First-principles data

Compound, Space group, System, Method, Lowest optical-branch frequency at the BZ center (negative for an imaginary mode) [cm⁻¹], "Relative permittivity εr (electronic contribution, averaged over directions)", Zero-frequency electronic refractive index (directional average)
MgZn4S3Te2, Imm2, "+2% uniaxial strain along [100], other dimensions held", r2SCAN, 43.16, 5.991, 2.448